GeBi2Te4 (space group R-3m, #166), two-dimensional crystal, layer count 2 by LDA → cleavage energy 0.36 J/m²
2H-TaS2, two-dimensional crystal, layer count 4 by LDA → cleavage energy 0.31 J/m²